DFT results

ZnPtBa(11-20) surface in P-6m2, d_slab = 17.5 Å
functional: MS1
density of states within about 0.2 eV of the Fermi level: 0.361 states/eV per atom